First-principles data

diffusion of the pair of substitutional As and a vacancy on Si sites along the coincidence interface of tetragonal MoSi2(110) with Ti-terminated TiN(111) (lattices matched 4:9 by surface cells, in-plane rotation 0.1°, TiN lattice strained to fit by 0.9% and 0.6%) was studied in RPBE (remark: the same calculation in r2SCAN missed its lab check; an idealized interface), where its energy change on moving the defect from bulk MoSi2 to the boundary (negative if energetically favourable) equals -1.15 eV.
Within r2SCAN+rVV10, the clean p(2×2)-reconstructed Ge(100) surface with asymmetric (buckled) dimers after uptake of 9.4 S atoms/nm² (surface unit cell of 1.28 nm²) (remark: a rebuilt layer, which a real surface needn't reach; this method missed its lab check on level shifts) is found to have a valence-band maximum (VBM) of the upper half-slab on the absolute vacuum scale of -6.12 eV and a conduction band minimum of the slab's upper half relative to vacuum of -5.20 eV.
The recoil ejection of HfCl3 from the surface of amorphous HfO2 with 6.7 OH per nm², then modified (added HCl: 5.0 per nm²) (whole-group outward normal kick of HfCl3 (shared ligands counted), surface bonds 4 Hf-O + 1 Cl-Hf, Hf depth 1.85 Å below the highest atom, 1.19 nm² cell at 0 K) was studied in PBEsol on r2SCAN geometries (remark: not checked against measurements; a learned potential made the glass), where its E_removal (neutral HfCl3 to infinite separation, unrelaxed) equals 13.79 eV.
Within harmonic transition-state theory on optB88-vdW//rev-vdW-DF2, the bond-breaking step H2O* → OH* + hydrogen adatom on ruthenium (10-15) with a preadsorbed C2H5 density of 5.9 nm⁻² (1.35 nm² surface supercell) (remark: the same calculation in rev-vdW-DF2 missed its lab check on clean surfaces' barriers; the layer has a lower arrangement that the search missed; the search may have missed a lower arrangement of the layer) is found to have a lg(k_fwd/s⁻¹) at 200 °C of 6.0, a lg(k_fwd/s⁻¹) at 300 °C of 7.0 and a lg(k_fwd/s⁻¹) at 400 °C of 7.7.
O_i near the a-HfO2/a-SiO2 interface (depth 1.0 Å in a-HfO2 from interface 2, q = +2: 2 Hf and 1 O neighbours, q = -2: 2 Hf and 1 Si neighbours) was studied in r²SCAN (remark: one site in one model; the defect moves or rebonds away from this site; the same calculation in HSE06 missed its lab check), where its effective U for charge state +1 equals -0.76 eV and its effective U for charge state 0 equals 1.71 eV.
Within LAK with a full core hole on r2SCAN geometries, an O atom (neighbours Ga at 1.82 Å (which has 5 O), Ga at 1.86 Å (5 O), In at 2.07 Å (5 O); 3.01 Å from the defect) at an O vacancy (charge 0; the missing O was bonded to 1 In and 2 Ga; nearest metals Ga at 1.6 Å, Ga at 1.6 Å, In at 2.3 Å, Ga at 3.5 Å and Ga at 3.8 Å) in amorphous In-Ga-Zn-O (In:Ga:Zn = 2:3:1) (broadening width 1 eV, energies corrected to reproduce the experimental peak in ZnO) (remark: not checked against measurements; a learned potential made the glass) is found to have an O K-edge absorption intensity at the top of peak 1 of 4 (as a cross section) of 0.72 Mb, an O K-edge absorption cross section at the 2nd of 4 peaks of 0.68 Mb, an O K-edge absorption cross section at the 3rd of 4 peaks of 0.78 Mb and a σ_peak (O K-edge, peak 4 of 4) of 0.77 Mb.
W_Ti-doped cubic SrTiO3 (Pm-3m) at 3.7% Ti-site occupancy (6.2×10^20 cm^-3) (neutral dopants on a regular lattice, r2SCAN cell of the dopant-free crystal, SOC off) was studied in LAK on r2SCAN geometries (remark: not checked against measurements), where its ΔE of the lowest split CBM level (doped minus undoped) equals -0.047 eV, its spectral weight of the lowest level formed by splitting of the conduction band edge Ec equals 70 %, its shift of the second-lowest split CBM level upon doping equals 0.114 eV and its spectral weight of the first excited sublevel of the split conduction band minimum (CBM) equals 29 %.
Within ωB97M-V/SMD//B3LYP-D4, Hf–O bond cleavage in Hf(OH)3-OHf(OH)3 (a cluster model of HfO2) by H3PO4 in aqueous solution (1 further explicit water, etchant at 1 M, pathway in which the metal is attacked first by the new group) (remark: this method missed its lab check; includes the metal's uptake of water; the metal may hold too few waters; forms with a further bridge, which can be much lower, were left out) is found to have an electronic reaction energy from the separated reactants to the third intermediate, bond whole, new non-water group on the metal of -191.7 kJ/mol, a ΔEel(separated reactants → TS4, Hf–O scission) of -154.8 kJ/mol and a relative electronic energy of the product complex (separated reactants set to zero) of -152.6 kJ/mol.
Substitutional Ga on the Hf site adjacent to substitutional W on the Hf site in ordered Hf0.5Zr0.5O2 (space group Pc, No. 7) (polar o-phase, alternating Hf and Zr (001) layers, charge state -1, total spin S = 1, near-C1 point symmetry) was studied in PBEsol on HSE06 geometries, where its total net spin on gallium atoms equals 0.01 electrons, its total net spin on hafnium atoms equals 0.05 electrons, its total net spin on oxygen atoms equals 0.47 electrons, its total net spin on tungsten atoms equals 1.36 electrons and its total net spin on zirconium atoms equals 0.11 electrons.
The reaction YBr* + 2 F* → Y vacancy + YF2Br(g) at a top Y atom (originally bonded to 8 F) on (010) surface of YF3 (surface unit cell of 1.66 nm²) was studied in HSE06-D3(BJ)//r2SCAN+rVV10 (remark: not checked against measurements), where its etch product desorption energy equals 5.92 eV.
Within LAK on r2SCAN geometries, a Zn atom (bonded to 5 O; 3.33 Å from the defect) at an O vacancy (charge 0; the missing O was bonded to 1 In, 1 Ga and 2 Zn; nearest metals Zn at 1.6 Å, Zn at 1.6 Å, In at 2.0 Å, Ga at 2.3 Å and Zn at 3.3 Å) in amorphous In-Ga-Zn-O (In:Ga:Zn = 2:1:3) (remark: such values missed their lab check; a learned potential made the glass) is found to have a ⁶⁷Zn quadrupole coupling C_Q (eQV_zz/h) of 16.0 MHz.
Within HSE06 on r2SCAN+rVV10 geometries, a BaTiO3–CaTiO3 perovskite superlattice with (001) orientation (1:1 cation layers per repeat, no external stress) (remark: not checked against measurements) is found to have a total energy relative to the perovskite end members (0.5 BaTiO3 + 0.5 CaTiO3) of 132.8 meV per formula unit.